Relaxed structures from a DFT study of Ir on Zr's site in ZrO2 (P21/c)

They can include metastable forms and reference structures, such as a clean host or a free molecule. Learned potentials proposed many of the starting structures, and made any amorphous part.

A periodic cell (IrO96Zr47, charge -5), relaxed in HSE06:
144
Lattice="-4.2917 -10.4497 -5.2508 4.2917 -10.4497 5.2508 -11.1685 5.2249 5.2802" pbc="T T T"
Zr -3.408 -10.238 -3.759
O -4.985 -9.138 -2.686
O -4.493 -6.606 -2.515
O -4.512 -11.787 -2.423
O -2.609 -14.741 -1.839
O -7.796 -9.559 -1.771
O -2.623 -9.557 -1.849
O -2.654 -4.414 -1.803
Zr -6.078 -10.672 -1.472
Zr -6.022 -5.423 -1.531
Zr -3.814 -13.287 -1.073
Zr -3.812 -8.074 -1.097
Zr -8.964 -8.049 -1.071
O -7.277 -12.179 -0.757
O -2.123 -12.137 -0.773
O -12.377 -6.957 -0.777
O -2.105 -6.974 -0.804
O -7.242 -6.94 -0.784
O -2.117 -17.329 -0.74
O -2.138 -1.638 -0.489
O -0.276 -9.145 -0.196
O -5.386 -14.391 -0.116
O -0.256 -14.388 -0.147
O -10.517 -9.191 -0.108
O -5.403 -9.168 -0.085
O -10.5 -3.975 -0.117
O -0.254 -3.967 -0.105
O -5.393 -3.943 -0.13
O -0.14 -19.5 0.04
O -4.912 -6.485 0.105
O -4.961 -11.716 0.162
O -10.064 -6.5 0.153
O -3.057 -13.957 0.804
O -8.215 -8.702 0.848
O -3.079 -8.735 0.8
O -13.251 -3.605 0.789
O -8.206 -3.478 0.837
O -3.041 -3.521 0.825
Zr -1.307 -18.104 1.091
Zr -6.526 -12.874 1.116
Zr -1.332 -12.82 1.107
Zr -1.322 -7.652 1.098
Zr -11.664 -7.61 1.113
Zr -6.491 -7.594 1.117
Zr -11.648 -2.411 1.118
Zr -6.453 -2.395 1.095
Zr -1.293 -2.361 1.174
Zr -4.232 -15.46 1.55
Zr 0.913 -15.447 1.505
Zr -9.415 -10.243 1.55
Zr -4.277 -10.227 1.548
Zr -9.391 -5.004 1.54
Zr -4.234 -4.984 1.497
Zr 0.917 -4.992 1.514
Zr -4.233 0.227 1.542
Zr 1.091 -10.281 1.627
O -2.619 -11.362 1.826
O -7.689 -11.349 1.834
O -7.652 -6.053 1.8
O -2.526 -6.128 1.826
O -7.667 -0.887 1.838
O -2.531 -16.548 1.857
O -12.818 -6.134 1.879
O -2.561 -0.906 1.948
O -0.654 -14.36 2.445
O -5.787 -14.328 2.521
O -10.957 -9.076 2.515
O -5.85 -9.104 2.524
O -0.778 -9.108 2.488
O -10.949 -3.897 2.505
O -5.801 -3.887 2.506
O -0.639 -3.896 2.539
O -5.803 1.351 2.515
O -5.348 -6.579 2.712
O -0.2 -6.558 2.746
O -5.326 -17.024 2.783
O -5.384 -11.799 2.785
O -0.378 -11.808 2.752
O -10.521 -11.728 2.794
O -10.489 -6.553 2.769
O -10.503 -1.374 2.777
O -5.358 -1.35 2.768
O -8.606 -14.801 3.438
O -8.675 -9.643 3.436
O -3.525 -9.57 3.427
O 1.581 -9.375 3.389
O -3.476 -4.34 3.422
O -8.622 0.908 3.435
O -3.47 -14.773 3.453
O -8.658 -4.375 3.479
Zr -6.931 -15.902 3.727
Zr -1.786 -10.642 3.717
Zr -1.774 -5.456 3.725
Zr -6.938 -0.218 3.737
Zr -12.075 -10.667 3.774
Zr -6.945 -10.696 3.759
Zr -6.945 -5.488 3.778
Zr -12.061 -5.439 3.761
Zr -12.069 -0.224 3.754
Zr 0.64 -13.181 4.105
Zr -9.822 -8.068 4.145
Zr 0.464 -8.057 4.146
Zr -9.873 -13.346 4.174
Zr -4.669 -13.276 4.178
Zr -4.702 -8.049 4.154
O -8.01 -7.157 4.235
Zr -4.69 -2.863 4.172
Zr -9.838 -2.842 4.186
Zr -9.904 2.46 4.153
O -2.941 -6.98 4.43
O -8.107 -1.718 4.447
O -8.117 -12.198 4.473
O -2.978 -12.155 4.482
O -6.197 -9.245 5.147
O -1.099 -9.173 5.145
O -6.246 -3.95 5.11
O -5.708 -6.501 5.272
O -10.924 -11.677 5.398
O -5.787 -11.748 5.407
O -0.63 -11.691 5.391
O -10.93 -6.517 5.393
O -0.668 -6.448 5.405
O -10.948 -1.253 5.396
O -5.79 -1.277 5.401
O -10.791 3.811 5.581
O -9.058 -8.801 5.99
O -3.906 -3.537 6.041
O -3.903 -8.726 6.054
O 1.221 -8.708 6.103
O -9.142 -3.358 6.086
O -9.024 1.667 6.052
Zr -7.343 -7.631 6.347
Zr -2.207 -7.604 6.362
O -8.122 -5.753 6.354
Zr -7.362 -2.398 6.391
Zr -5.099 -10.225 6.813
Zr -5.196 -5.049 6.822
O -8.553 -11.382 7.107
O -3.309 -6.061 7.053
O -8.545 -0.873 7.123
O -6.518 -3.727 7.71
O -6.677 -9.212 7.798
O -5.852 -6.732 7.836
Ir -8.512 -6.392 8.241

A periodic cell (IrO96Zr47, charge -4, net moment 1 μB), relaxed in HSE06:
144
Lattice="-4.2917 -10.4497 -5.2508 4.2917 -10.4497 5.2508 -11.1685 5.2249 5.2802" pbc="T T T"
Zr -3.41 -10.236 -3.765
O -4.98 -9.138 -2.692
O -4.49 -6.603 -2.513
O -4.51 -11.798 -2.421
O -2.609 -14.76 -1.827
O -7.788 -9.553 -1.792
O -2.622 -9.555 -1.85
O -2.655 -4.375 -1.8
Zr -6.073 -10.673 -1.478
Zr -6.039 -5.445 -1.537
Zr -3.813 -13.295 -1.067
Zr -8.967 -8.054 -1.076
Zr -3.813 -8.072 -1.098
O -2.09 -17.384 -0.785
O -7.272 -12.173 -0.76
O -2.117 -12.148 -0.776
O -12.38 -6.951 -0.777
O -2.105 -6.964 -0.802
O -7.245 -6.949 -0.786
O -2.177 -1.764 -0.495
O -0.251 -9.17 -0.18
O -5.382 -14.409 -0.107
O -0.246 -14.382 -0.135
O -10.521 -9.185 -0.11
O -5.4 -9.171 -0.086
O -10.502 -3.967 -0.114
O -0.251 -3.969 -0.093
O -5.397 -3.948 -0.13
O -0.133 -19.503 0.031
O -10.063 -6.496 0.15
O -4.918 -6.49 0.108
O -4.956 -11.72 0.162
O -3.057 -13.961 0.811
O -8.214 -8.709 0.84
O -3.07 -8.735 0.795
O -13.254 -3.591 0.795
O -8.211 -3.479 0.838
O -3.065 -3.542 0.862
Zr -1.294 -18.11 1.083
Zr -6.52 -12.864 1.123
Zr -1.344 -12.829 1.113
Zr -11.662 -7.612 1.111
Zr -6.495 -7.599 1.116
Zr -1.33 -7.632 1.096
Zr -11.653 -2.396 1.115
Zr -6.479 -2.385 1.118
Zr -1.287 -2.39 1.195
Zr -4.238 -15.473 1.545
Zr 0.917 -15.432 1.511
Zr -4.278 -10.223 1.546
Zr 0.996 -10.22 1.502
Zr -9.4 -5.001 1.543
Zr -4.241 -5.003 1.523
Zr 0.929 -4.999 1.515
Zr -4.229 0.219 1.54
Zr -9.413 -10.239 1.556
O -2.53 -16.562 1.841
O -2.615 -11.354 1.819
O -7.686 -11.341 1.845
O -7.661 -6.061 1.804
O -2.523 -6.138 1.84
O -7.681 -0.876 1.838
O -12.821 -6.129 1.87
O -2.551 -0.91 1.93
O -0.663 -14.363 2.468
O -5.784 -14.325 2.522
O -10.956 -9.076 2.522
O -5.848 -9.102 2.53
O -0.729 -9.115 2.464
O -10.953 -3.879 2.509
O -5.805 -3.887 2.508
O -0.637 -3.912 2.548
O -5.8 1.348 2.504
O -5.353 -6.582 2.717
O -0.186 -6.584 2.746
O -5.317 -17.026 2.776
O -5.379 -11.794 2.787
O -0.39 -11.827 2.758
O -10.511 -11.722 2.795
O -10.493 -6.55 2.772
O -10.51 -1.344 2.774
O -5.366 -1.347 2.772
O 1.631 -9.512 3.325
O -8.596 -14.797 3.441
O -3.473 -14.781 3.45
O -3.517 -9.559 3.421
O -3.48 -4.359 3.446
O -8.638 0.915 3.438
O -8.665 -9.616 3.451
O -8.659 -4.36 3.477
Zr -6.924 -15.9 3.727
Zr -1.797 -10.654 3.717
Zr -1.758 -5.473 3.736
Zr -12.076 -5.445 3.745
Zr -6.943 -0.207 3.737
Zr -12.065 -10.664 3.771
Zr -6.938 -10.684 3.765
Zr -6.934 -5.465 3.76
Zr -12.075 -0.205 3.76
Zr 0.519 -8.113 4.114
Zr -9.864 -13.34 4.172
Zr -4.673 -13.279 4.175
Zr 0.513 -13.242 4.157
Zr -9.816 -8.059 4.157
Zr -4.703 -8.045 4.163
Zr -4.68 -2.86 4.173
Zr -9.835 -2.817 4.165
Zr -9.906 2.479 4.156
O -8.032 -7.095 4.293
O -2.941 -6.981 4.436
O -8.104 -1.716 4.439
O -8.117 -12.185 4.476
O -2.977 -12.158 4.483
O -1.072 -9.187 5.118
O -6.249 -3.938 5.11
O -6.218 -9.206 5.163
O -5.725 -6.476 5.273
O -10.928 -11.669 5.402
O -5.787 -11.726 5.405
O -0.64 -11.711 5.402
O -10.935 -6.509 5.399
O -0.636 -6.482 5.385
O -10.952 -1.253 5.39
O -5.79 -1.268 5.404
O -10.819 3.816 5.577
O -9.066 -8.738 6.035
O -3.903 -3.519 6.045
O -3.898 -8.726 6.051
O 1.248 -8.745 6.053
O -9.163 -3.334 6.08
O -9.029 1.678 6.059
Zr -7.338 -7.569 6.367
Zr -2.195 -7.606 6.351
Zr -7.347 -2.394 6.388
O -8.176 -5.706 6.457
Zr -5.115 -10.2 6.819
Zr -5.172 -5.034 6.822
O -3.288 -6.054 7.045
O -8.555 -11.357 7.107
O -8.53 -0.867 7.114
O -6.506 -3.719 7.706
O -6.706 -9.164 7.809
O -5.828 -6.727 7.813
Ir -8.572 -6.317 8.335

A periodic cell (IrO96Zr47, charge -3), relaxed in HSE06:
144
Lattice="-4.2917 -10.4497 -5.2508 4.2917 -10.4497 5.2508 -11.1685 5.2249 5.2802" pbc="T T T"
Zr -3.398 -10.187 -3.737
O -4.967 -9.115 -2.686
O -4.504 -11.772 -2.491
O -4.492 -6.581 -2.496
O -2.612 -14.732 -1.852
O -2.597 -9.511 -1.855
O -7.769 -9.535 -1.819
O -2.605 -4.307 -1.832
Zr -6.062 -10.672 -1.497
Zr -6.063 -5.453 -1.534
Zr -3.825 -13.27 -1.112
Zr -8.969 -8.063 -1.085
Zr -3.819 -8.061 -1.086
O -2.129 -12.122 -0.77
O -12.395 -6.935 -0.764
O -7.261 -6.93 -0.768
O -2.118 -6.929 -0.768
O -2.115 -17.327 -0.742
O -7.274 -12.134 -0.736
O -5.377 -14.376 -0.126
O -0.233 -14.365 -0.126
O -10.523 -9.185 -0.105
O -5.388 -9.17 -0.088
O -0.214 -9.173 -0.121
O -10.51 -3.963 -0.111
O -5.387 -3.953 -0.124
O -0.221 -4.03 -0.09
O -0.125 -19.483 0.041
O -4.931 -11.707 0.143
O -4.927 -6.493 0.126
O -10.071 -6.503 0.159
O -3.042 -13.959 0.78
O -8.193 -8.741 0.803
O -3.055 -8.749 0.79
O -13.239 -3.592 0.785
O -3.027 -3.581 0.773
O -8.194 -3.529 0.794
Zr -1.369 -2.346 1.044
Zr -1.302 -18.089 1.087
Zr -6.497 -12.834 1.12
Zr -1.334 -12.817 1.104
Zr -11.667 -7.604 1.123
Zr -6.493 -7.618 1.114
Zr -1.334 -7.627 1.11
Zr -11.643 -2.395 1.122
Zr -6.5 -2.395 1.122
Zr -4.23 -15.443 1.532
Zr 0.917 -15.44 1.524
Zr -9.399 -5.006 1.544
Zr -4.24 -5.011 1.527
Zr 0.899 -4.996 1.525
Zr -4.224 0.22 1.527
Zr -9.412 -10.217 1.564
Zr -4.255 -10.222 1.551
Zr 0.973 -10.19 1.616
O -2.538 -16.56 1.86
O -2.573 -11.363 1.858
O -7.703 -11.349 1.874
O -12.854 -6.142 1.884
O -7.697 -6.143 1.864
O -2.546 -6.148 1.859
O -7.688 -0.92 1.858
O -2.582 -0.948 1.956
O -5.782 -14.319 2.511
O -0.658 -14.338 2.489
O -10.959 -9.071 2.529
O -5.818 -9.097 2.522
O -0.758 -9.119 2.485
O -10.95 -3.895 2.528
O -5.797 -3.888 2.496
O -0.668 -3.871 2.509
O -5.799 1.34 2.506
O -5.355 -6.571 2.742
O -5.331 -17.022 2.78
O -5.373 -11.782 2.774
O -0.246 -11.795 2.765
O -10.511 -11.702 2.811
O -0.207 -6.559 2.753
O -10.506 -6.546 2.787
O -10.505 -1.373 2.778
O -5.365 -1.346 2.784
O 1.604 -9.394 3.317
O -8.572 -14.752 3.423
O -3.465 -14.762 3.427
O -3.498 -9.554 3.434
O -8.613 -9.508 3.424
O -8.607 -4.31 3.407
O -3.47 -4.316 3.412
O -8.612 0.891 3.408
Zr -6.927 -15.903 3.739
Zr -1.778 -10.661 3.74
Zr -6.917 -5.457 3.748
Zr -1.762 -5.437 3.734
Zr -6.928 -0.22 3.748
Zr -12.075 -10.652 3.774
Zr -6.941 -10.674 3.759
Zr -12.067 -5.441 3.765
Zr -12.063 -0.236 3.758
Zr 0.5 -8.07 4.145
Zr -9.859 -13.325 4.172
Zr -4.677 -13.284 4.163
Zr 0.462 -13.284 4.168
Zr -9.822 -8.034 4.198
Zr -4.684 -8.045 4.172
Zr -9.817 -2.85 4.178
Zr -4.667 -2.834 4.165
Zr -9.864 2.393 4.163
O -2.992 -12.157 4.476
O -8.137 -12.138 4.504
O -8.141 -6.897 4.527
O -2.963 -6.939 4.462
O -8.12 -1.697 4.48
O 1.847 -11.933 4.712
O -6.223 -9.19 5.144
O -1.079 -9.176 5.133
O -6.221 -3.951 5.104
O -5.782 -6.487 5.328
O -10.935 -11.656 5.408
O -5.784 -11.73 5.396
O -0.708 -11.715 5.416
O -10.95 -6.496 5.411
O -0.66 -6.45 5.399
O -10.928 -1.304 5.411
O -5.784 -1.268 5.416
O -10.884 3.886 5.459
O -9.032 -8.795 6.041
O -3.895 -8.731 6.049
O -9.001 -3.555 6.013
O -3.865 -3.514 6.022
O -9.034 1.674 6.05
O 1.25 -8.734 6.064
Zr -7.318 -7.634 6.435
Zr -2.19 -7.598 6.364
Zr -7.34 -2.374 6.396
Zr -5.089 -10.232 6.79
Zr -5.115 -4.974 6.794
O -8.571 -11.391 7.141
O -3.326 -6.08 7.074
O -8.568 -0.915 7.143
O -8.597 -6.248 7.162
O -6.49 -3.713 7.685
O -6.654 -9.218 7.759
O -5.912 -6.615 7.847
Ir -7.657 -6.479 8.931

A periodic cell (IrO96Zr47, charge -2, net moment 1 μB), relaxed in HSE06:
144
Lattice="-4.2917 -10.4497 -5.2508 4.2917 -10.4497 5.2508 -11.1685 5.2249 5.2802" pbc="T T T"
Zr -3.392 -10.215 -3.721
O -4.97 -9.109 -2.73
O -4.522 -11.773 -2.498
O -4.508 -6.583 -2.497
O -2.627 -14.757 -1.834
O -7.785 -9.561 -1.802
O -2.621 -9.549 -1.84
O -2.658 -4.389 -1.822
Zr -6.076 -10.683 -1.507
Zr -6.07 -5.453 -1.521
Zr -3.826 -13.272 -1.102
Zr -8.977 -8.061 -1.081
Zr -3.813 -8.062 -1.088
O -2.106 -17.386 -0.786
O -7.271 -12.162 -0.752
O -2.119 -12.144 -0.788
O -12.375 -6.962 -0.794
O -7.248 -6.958 -0.796
O -2.097 -6.965 -0.786
O -0.199 -19.488 -0.084
O -5.38 -14.402 -0.126
O -0.243 -14.384 -0.129
O -10.534 -9.185 -0.1
O -5.381 -9.183 -0.104
O -0.219 -9.177 -0.123
O -10.518 -3.961 -0.105
O -5.409 -3.973 -0.116
O -0.234 -3.962 -0.133
O -4.936 -11.719 0.137
O -10.068 -6.496 0.15
O -4.92 -6.502 0.12
O -3.058 -13.945 0.794
O -8.205 -8.721 0.819
O -3.045 -8.744 0.803
O -13.33 -3.531 0.799
O -8.209 -3.49 0.825
O -3.068 -3.536 0.792
Zr -1.338 -18.04 1.119
Zr -6.518 -12.849 1.115
Zr -1.333 -12.83 1.092
Zr -11.665 -7.608 1.116
Zr -6.489 -7.618 1.108
Zr -1.31 -7.64 1.112
Zr -11.649 -2.4 1.123
Zr -6.492 -2.384 1.119
Zr -1.37 -2.377 1.076
Zr -4.252 -15.441 1.529
Zr 0.92 -15.448 1.51
Zr -4.246 -10.233 1.541
Zr -9.401 -5.003 1.547
Zr -4.241 -5.019 1.533
Zr 0.913 -4.978 1.511
Zr -4.25 0.223 1.549
Zr 1.032 -10.278 1.592
Zr -9.41 -10.22 1.555
O -2.53 -16.53 1.832
O -2.538 -11.346 1.843
O -7.669 -6.093 1.811
O -2.525 -6.135 1.836
O -7.69 -0.886 1.839
O -7.691 -11.343 1.853
O -12.841 -6.117 1.868
O -2.636 -0.985 1.925
O -5.796 -14.321 2.516
O -0.671 -14.343 2.496
O -10.962 -9.073 2.528
O -5.81 -9.107 2.515
O -0.647 -9.104 2.53
O -10.966 -3.884 2.527
O -5.802 -3.886 2.504
O -0.66 -3.866 2.495
O -5.818 1.345 2.525
O -0.216 -11.822 2.748
O -5.346 -6.58 2.728
O -5.326 -17.022 2.768
O -5.358 -11.788 2.772
O -10.505 -11.71 2.796
O -0.196 -6.568 2.754
O -10.504 -6.548 2.776
O -10.51 -1.359 2.781
O -5.385 -1.347 2.772
O -8.597 -14.79 3.447
O -3.485 -14.778 3.439
O -8.636 -9.564 3.438
O -3.477 -9.562 3.43
O -3.475 -4.338 3.42
O -8.645 0.895 3.428
O -8.647 -4.347 3.458
O 1.608 -9.658 3.566
Zr -6.915 -15.903 3.734
Zr -6.924 -10.67 3.748
Zr -1.75 -10.664 3.728
Zr -6.915 -5.455 3.73
Zr -1.761 -5.454 3.725
Zr -6.939 -0.22 3.745
Zr -12.081 -10.656 3.764
Zr -12.061 -5.439 3.765
Zr -12.074 -0.227 3.757
Zr -9.817 -13.291 4.126
Zr 0.438 -13.328 4.139
Zr -9.863 2.433 4.109
Zr -4.673 -13.276 4.171
Zr -4.676 -8.055 4.16
Zr 0.482 -8.077 4.169
Zr -9.815 -8.048 4.178
Zr -4.679 -2.853 4.175
Zr -9.829 -2.839 4.193
O 2.181 -12.324 4.381
O -8.072 -7.003 4.393
O -8.107 -12.169 4.472
O -2.957 -12.166 4.469
Ir 3.126 -10.649 4.523
O -2.95 -6.955 4.453
O -8.118 -1.72 4.466
O -6.219 -9.194 5.139
O -1.099 -9.188 5.149
O -6.252 -3.956 5.115
O -5.773 -6.477 5.305
O -10.944 -11.684 5.409
O -5.788 -11.724 5.4
O -0.631 -11.728 5.383
O -10.947 -6.494 5.399
O -0.637 -6.484 5.384
O -10.938 -1.267 5.407
O -5.784 -1.265 5.401
O -10.832 3.911 5.427
O -3.9 -3.524 6.041
O -9.061 -8.757 6.056
O -3.911 -8.723 6.057
O 1.203 -8.678 6.118
O -9.073 -3.464 6.118
O -9.062 1.722 6.06
Zr -7.321 -7.587 6.38
Zr -2.202 -7.605 6.365
Zr -7.335 -2.377 6.39
Zr -5.115 -10.221 6.798
Zr -5.155 -5.034 6.826
O -8.535 -6.149 6.909
O -8.554 -11.369 7.11
O -3.328 -6.078 7.071
O -8.541 -0.867 7.114
O -6.506 -3.726 7.695
O -6.72 -9.161 7.775
O -5.978 -6.717 7.833

A periodic cell (IrO96Zr47, net moment 1 μB), relaxed in HSE06:
144
Lattice="-4.2917 -10.4497 -5.2508 4.2917 -10.4497 5.2508 -11.1685 5.2249 5.2802" pbc="T T T"
Zr -3.39 -10.278 -3.739
O -4.943 -9.102 -2.76
O -4.49 -6.559 -2.49
O -4.511 -11.771 -2.448
O -2.596 -4.306 -1.855
O -2.608 -14.777 -1.836
O -2.615 -9.559 -1.833
O -7.766 -9.532 -1.831
Zr -6.07 -10.668 -1.501
Zr -6.042 -5.431 -1.507
Zr -3.816 -13.289 -1.094
Zr -8.958 -8.052 -1.083
Zr -3.807 -8.068 -1.108
O -2.111 -17.39 -0.78
O -2.102 -12.173 -0.784
O -7.272 -12.148 -0.757
O -12.404 -6.939 -0.765
O -7.254 -6.92 -0.767
O -2.107 -6.932 -0.788
O -0.241 -19.782 -0.179
O -5.379 -14.407 -0.113
O -0.216 -14.426 -0.128
O -10.515 -9.179 -0.11
O -5.373 -9.172 -0.117
O -0.239 -9.184 -0.128
O -10.538 -3.959 -0.107
O -0.22 -3.985 -0.125
O -5.349 -3.928 -0.129
O -10.074 -6.495 0.144
O -4.923 -6.477 0.14
O -4.934 -11.721 0.156
O -3.013 -3.478 0.749
O -3.044 -13.969 0.796
O -8.188 -8.742 0.803
O -3.046 -8.733 0.795
O -13.386 -3.523 0.811
O -8.192 -3.522 0.797
Zr -1.353 -18.081 1.11
Zr -6.494 -12.841 1.122
Zr -1.344 -12.846 1.108
Zr -11.636 -7.628 1.12
Zr -6.484 -7.605 1.117
Zr -1.349 -7.6 1.103
Zr -11.664 -2.395 1.117
Zr -6.483 -2.389 1.106
Zr -1.304 -2.337 1.095
Zr -4.24 -15.455 1.541
Zr 0.903 -15.463 1.525
Zr -9.391 -10.232 1.541
Zr -4.246 -10.223 1.538
Zr 0.854 -10.219 1.501
Zr -9.398 -5.004 1.545
Zr -4.231 -4.965 1.511
Zr 0.907 -4.996 1.522
Zr -4.241 0.222 1.535
O -2.535 -11.349 1.845
O -2.535 -6.102 1.832
O -2.53 -16.585 1.852
O -7.692 -11.358 1.865
O -12.814 -6.129 1.87
O -7.694 -6.133 1.867
O -7.691 -0.903 1.852
O -2.541 -0.893 1.864
O -5.807 -14.336 2.517
O -0.638 -14.318 2.501
O -10.956 -9.124 2.523
O -5.807 -9.104 2.519
O -0.641 -9.095 2.504
O -10.963 -3.883 2.523
O -5.806 -3.878 2.506
O -0.641 -3.863 2.505
O -5.809 1.346 2.511
O -0.206 -11.77 2.749
O -5.365 -17.013 2.762
O -10.515 -11.823 2.768
O -5.361 -11.793 2.776
O -10.497 -6.578 2.78
O -5.356 -6.557 2.774
O -0.217 -6.558 2.759
O -10.518 -1.339 2.775
O -5.36 -1.338 2.761
O -8.636 -14.765 3.412
O -3.468 -14.768 3.42
O -8.626 -9.548 3.433
O -3.472 -9.54 3.421
O 1.682 -9.537 3.409
O -8.626 -4.318 3.427
O -3.466 -4.293 3.4
O -8.63 0.907 3.429
Zr -6.928 -15.903 3.745
Zr -12.074 -10.688 3.749
Zr -1.775 -10.672 3.742
Zr -12.081 -5.457 3.746
Zr -6.926 -5.449 3.747
Zr -1.774 -5.433 3.729
Zr -6.932 -0.209 3.739
Zr -6.931 -10.688 3.756
Zr -12.072 -0.225 3.757
Zr 0.555 -13.229 4.138
Zr -9.86 -13.331 4.185
Zr -4.678 -13.288 4.169
Zr -9.825 -8.07 4.173
Zr -4.678 -8.059 4.164
Zr 0.468 -8.037 4.167
Zr -9.837 -2.838 4.17
Zr -4.68 -2.827 4.164
Zr -9.856 2.419 4.21
O 2.268 -12.058 4.44
O -8.139 -12.175 4.488
O -2.973 -12.154 4.477
O -8.13 -6.924 4.512
O -2.972 -6.921 4.473
O -8.135 -1.708 4.485
O -1.097 -9.171 5.13
O -6.237 -3.96 5.145
O -6.246 -9.181 5.153
O -10.953 -11.765 5.408
O -5.8 -11.726 5.402
O -0.632 -11.707 5.379
O -10.943 -6.499 5.408
O -5.793 -6.51 5.424
O -0.63 -6.498 5.384
O -10.941 -1.286 5.409
O -5.8 -1.269 5.392
O -10.788 3.793 5.569
O -3.904 -8.741 6.046
O 1.23 -8.729 6.04
O -3.91 -3.521 6.05
O -9.057 -8.747 6.06
O -9.066 -3.541 6.051
O -9.016 1.66 6.052
Zr -7.355 -7.638 6.386
Zr -2.202 -7.619 6.363
Zr -7.376 -2.381 6.359
Zr -5.101 -10.225 6.806
Zr -5.107 -5.007 6.796
O -8.555 -11.353 7.113
O -3.417 -6.139 7.109
O -8.567 -0.923 7.126
O -8.596 -6.159 7.152
O -6.658 -9.079 7.782
O -6.748 -3.898 7.776
O -6.276 -6.487 8.083
Ir -7.843 -5.337 8.787

A periodic cell (IrO96Zr47, charge +1, net moment 2 μB), relaxed in HSE06:
144
Lattice="-4.2917 -10.4497 -5.2508 4.2917 -10.4497 5.2508 -11.1685 5.2249 5.2802" pbc="T T T"
Zr -3.385 -10.301 -3.731
O -4.939 -9.099 -2.78
O -4.497 -6.551 -2.486
O -4.517 -11.77 -2.426
O -2.587 -4.289 -1.868
O -2.61 -14.789 -1.829
O -2.617 -9.566 -1.832
O -7.763 -9.527 -1.841
Zr -6.073 -10.666 -1.498
Zr -6.05 -5.435 -1.499
Zr -3.814 -13.293 -1.086
Zr -8.959 -8.053 -1.083
Zr -3.806 -8.071 -1.112
O -2.114 -17.414 -0.789
O -2.101 -12.183 -0.784
O -7.273 -12.143 -0.756
O -12.414 -6.935 -0.756
O -7.256 -6.921 -0.766
O -2.111 -6.925 -0.784
O -0.234 -19.873 -0.236
O -5.38 -14.415 -0.104
O -0.217 -14.439 -0.126
O -10.513 -9.178 -0.11
O -5.366 -9.171 -0.122
O -0.246 -9.191 -0.128
O -10.545 -3.961 -0.103
O -0.222 -4 -0.115
O -5.343 -3.924 -0.139
O -10.075 -6.496 0.141
O -4.927 -6.474 0.145
O -4.933 -11.724 0.165
O -3.006 -3.468 0.721
O -3.046 -13.97 0.804
O -8.184 -8.748 0.8
O -3.04 -8.733 0.792
O -13.408 -3.524 0.807
O -8.193 -3.52 0.797
Zr -1.373 -18.071 1.124
Zr -1.349 -12.85 1.105
Zr -6.489 -12.837 1.124
Zr -11.628 -7.635 1.12
Zr -6.484 -7.605 1.121
Zr -1.353 -7.597 1.106
Zr -11.67 -2.4 1.12
Zr -6.487 -2.385 1.104
Zr -1.289 -2.348 1.124
Zr 0.898 -15.473 1.523
Zr -9.387 -10.237 1.536
Zr -4.243 -10.222 1.537
Zr 0.834 -10.229 1.461
Zr -9.398 -5.005 1.545
Zr -4.229 -4.958 1.505
Zr 0.907 -5.006 1.528
Zr -4.242 0.217 1.537
Zr -4.251 -15.45 1.551
O -2.519 -11.341 1.845
O -2.538 -6.098 1.832
O -2.538 -16.589 1.853
O -7.694 -11.368 1.868
O -12.808 -6.134 1.874
O -7.692 -6.13 1.865
O -7.693 -0.903 1.852
O -2.536 -0.896 1.853
O -5.814 -14.334 2.522
O -0.636 -14.311 2.506
O -10.956 -9.137 2.523
O -5.803 -9.106 2.519
O -0.594 -9.088 2.523
O -10.968 -3.884 2.524
O -5.806 -3.875 2.498
O -0.639 -3.86 2.514
O -5.812 1.344 2.514
O -5.374 -17.01 2.76
O -10.517 -11.839 2.761
O -5.357 -11.791 2.78
O -0.183 -11.759 2.75
O -10.495 -6.587 2.774
O -5.357 -6.554 2.785
O -0.228 -6.547 2.765
O -10.525 -1.336 2.778
O -5.359 -1.335 2.754
O -8.643 -14.762 3.399
O -3.472 -14.768 3.421
O -8.625 -9.556 3.427
O -3.462 -9.53 3.418
O 1.759 -9.544 3.423
O -8.633 -4.322 3.432
O -3.461 -4.276 3.384
O -8.63 0.903 3.432
Zr -12.075 -10.696 3.745
Zr -1.774 -10.672 3.743
Zr -12.083 -5.463 3.739
Zr -6.931 -5.45 3.748
Zr -1.789 -5.423 3.729
Zr -6.932 -0.206 3.737
Zr -6.931 -15.905 3.751
Zr -6.928 -10.689 3.755
Zr -12.075 -0.227 3.76
Zr 0.533 -13.246 4.122
Zr -9.847 -13.325 4.183
Zr -4.682 -13.287 4.174
Zr -9.828 -8.082 4.16
Zr -4.678 -8.059 4.165
Zr 0.431 -7.995 4.192
Zr -9.842 -2.836 4.167
Zr -4.683 -2.819 4.154
Zr -9.851 2.401 4.242
O 2.343 -12.028 4.403
O -8.142 -12.179 4.488
O -2.97 -12.152 4.475
O -8.129 -6.937 4.501
O -2.978 -6.91 4.483
O -8.139 -1.711 4.484
O -1.102 -9.17 5.134
O -6.235 -3.957 5.139
O -6.251 -9.181 5.153
O -10.967 -11.787 5.408
O -5.807 -11.728 5.405
O -0.618 -11.708 5.369
O -10.945 -6.504 5.399
O -0.626 -6.51 5.383
O -10.943 -1.297 5.414
O -5.802 -1.269 5.384
O -5.805 -6.512 5.453
O -10.762 3.74 5.632
O -9.058 -8.76 6.047
O -3.907 -8.747 6.044
O 1.231 -8.74 6.024
O -3.904 -3.531 6.036
O -9.076 -3.543 6.06
O -9.002 1.637 6.052
Zr -7.382 -2.378 6.344
Zr -7.371 -7.66 6.369
Zr -2.214 -7.626 6.371
Zr -5.103 -10.226 6.809
Zr -5.09 -4.994 6.78
O -8.563 -11.357 7.115
O -8.613 -6.159 7.125
O -3.436 -6.152 7.12
O -8.571 -0.933 7.128
O -6.651 -9.059 7.786
O -6.77 -3.917 7.769
O -6.347 -6.449 8.163
Ir -7.863 -5.331 8.76
